{"formula": "Nb2O5(100) on top of MgTiO3(01-12)", "xc": "r2SCAN+rVV10 with HSE06 band edges", "valence band offset (Nb2O5 relative to MgTiO3) [eV]": 0.431, "conduction band offset (Nb2O5 relative to MgTiO3) [eV]": -0.728}
{"formula": "FeCo6Ga3", "sg": "P2_1/m, monoclinic", "xc": "DFT (r2SCAN)", "B0 [GPa]": 191}
{"formula": "AgNbO3/SrSnO3, pseudomorphic on AgNbO3(001)", "xc": "a dielectric-dependent hybrid + spin-orbit coupling", "valence band offset (AgNbO3 relative to SrSnO3) [eV]": 1.47, "calculated energy gap of AgNbO3 [eV]": 2.26, "calculated energy gap of SrSnO3 [eV]": 4.66}
{"formula": "Pd3In/SiO2 interface", "xc": "r2SCAN with HSE06 band edges", "remark": "a learned potential made the glass; doubtful", "ΦBp [eV]": 4.74}
{"formula": "AlN(0001)A covered by BP(111)B", "xc": "r2SCAN+rVV10", "separation work [J/m²]": 4.79, "smallest cross-interface atomic separation [Å]": 1.68, "interface dipole (ID) [eV]": 1.35}
{"formula": "tetragonal HfO2(101) with a Fe(110) overlayer, coincidence cell 3", "xc": "r2SCAN+rVV10 with HSE06 band edges", "remark": "this method failed a lab check: a barrier's change between two metals on one substrate", "ΦBn [eV]": 2.16, "ΦBp [eV]": 4.14}
{"formula": "MgIn2S4(100) on top of LiBr(100)", "xc": "r2SCAN+rVV10 with HSE06 band edges", "valence band offset (MgIn2S4 relative to LiBr) [eV]": -0.339, "conduction band offset (MgIn2S4 relative to LiBr) [eV]": -3.75}
{"formula": "WSeS/ZrSe2 bilayer", "xc": "r2SCAN+rVV10", "binding energy Eb [meV/Å²]": 15.6, "separation between the two sheets [Å]": 3.39, "interfacial dipole shift [eV]": -0.0496}
{"formula": "Pt(100)/monolayer α-In2Se3 (octahedral In down) junction", "xc": "r2SCAN+rVV10", "remark": "the sheet didn't stay whole", "Wad (unrelaxed) [J/m²]": 2.91, "sheet-to-surface distance [Å]": 2.04, "contact work function [eV]": 5.80, "VL shift on addition of the two-dimensional layer [eV]": -0.751}
{"formula": "NiTiO3(0001) covered by Cr2AlC(0001)", "xc": "r2SCAN+rVV10", "smallest cross-interface atomic separation [Å]": 1.91}
{"formula": "CaHI(001) with a Hf5Te4(110) overlayer", "xc": "r2SCAN+rVV10 with HSE06 band edges", "remark": "this method failed a lab check: a barrier's change between two metals on one substrate", "ΦBn [eV]": 0.489, "ΦBp [eV]": 3.43}
{"formula": "AlB2-type YSi2(10-11) covered by HfW2(100)", "xc": "r2SCAN+rVV10", "separation work [J/m²]": 4.35, "smallest cross-interface atomic separation [Å]": 2.49, "work function difference (HfW2 minus YSi2) [eV]": 0.0359}
{"formula": "Sc2FeC2", "sg": "C2/m, monoclinic", "xc": "DFT (r2SCAN)", "maximum atomic magnetic moment μ_max [μ_B]": 2.01, "spontaneous magnetization [T]": 0.00, "abs(P(EF)) [%]": 0.00, "energy by which FM order is favored over the best competing order [meV per magnetic atom]": -165}
{"formula": "Gd2Sn2O7(110) covered by K(110)", "xc": "r2SCAN+rVV10", "remark": "this method failed a lab check: work of separation", "separation work [J/m²]": 1.49}
{"formula": "P4/mmm TiAl(001) on I-42d CdSiAs2(110)", "xc": "r2SCAN+rVV10", "remark": "this method failed a lab check: work of separation", "separation work [J/m²]": 3.14}
{"formula": "R-3m KLaO2(0001) on Fm-3m CeO2(111)", "xc": "r2SCAN+rVV10", "separation work [J/m²]": 0.384, "smallest cross-interface atomic separation [Å]": 3.09, "interface dipole (ID) [eV]": -2.31}
{"formula": "SrHfO3/SrSnO3, pseudomorphic on SrSnO3(001)", "xc": "a dielectric-dependent hybrid + spin-orbit coupling", "remark": "this method failed a lab check: barrier for electrons", "conduction band offset (SrSnO3 relative to SrHfO3) [eV]": -2.26}
{"formula": "AuI(001) covered by CaO(100)", "xc": "r2SCAN+rVV10", "separation work [J/m²]": 0.311, "smallest cross-interface atomic separation [Å]": 3.05, "interface dipole (ID) [eV]": -0.350}
{"formula": "Pd(111)/monolayer SnSe junction", "xc": "r2SCAN+rVV10", "Wad (unrelaxed) [J/m²]": 1.94, "sheet-to-surface distance [Å]": 2.16, "contact work function [eV]": 5.32, "VL shift on addition of the two-dimensional layer [eV]": -1.23}
{"formula": "InP(110) covered by RbErS2(10-14)", "xc": "r2SCAN+rVV10", "separation work [J/m²]": 0.637, "smallest cross-interface atomic separation [Å]": 2.62, "interface dipole (ID) [eV]": -1.29}
{"formula": "WTeSe/WS2 bilayer", "xc": "r2SCAN+rVV10 with HSE06 band edges", "remark": "this method failed a lab check: barrier for holes", "valence band offset (WS2 relative to WTeSe) [eV]": -0.451}
{"formula": "YPd3(100) covered by Zr2Ni(101)", "xc": "r2SCAN+rVV10", "separation work [J/m²]": 4.25, "smallest cross-interface atomic separation [Å]": 2.44, "work function difference (Zr2Ni minus YPd3) [eV]": -1.22}
{"formula": "two-layer NbS2Cl2", "xc": "r2SCAN+rVV10", "remark": "this method failed a lab check: work of separation", "interfacial work of separation [J/m²]": 0.230}
{"formula": "MgI2 on GeSe", "xc": "HSE06 with r2SCAN's spin-orbit shift", "calculated energy gap of GeSe [eV]": 1.82, "calculated energy gap of MgI2 [eV]": 4.25}